* InP(100)-(2×2), ending in P dimers with one H each, etch step *In + *PH2 + HF(g) → *In-F + PH3(g) (HF turning PH2 into PH3; once the site has reacted with 1 HF), 1.39 nm² supercell: r2SCAN+rVV10 d_In-F (new bond, product) 2.21 Å
* amorphous InGaZnO4 surface with an OH density of 6.9 nm⁻², etch step *In + *OH + HF(g) + H2O(g) → *In-F + H2O(g) + H2O(g) (HF turning OH into H2O, with H2O as the proton's relay, with its F going to In), 1.16 nm² supercell: r2SCAN+rVV10 (remark: one patch of a glass that a learned potential made; the surface is metastable, as it has a lower form) d_In-F (new bond, product) 2.02 Å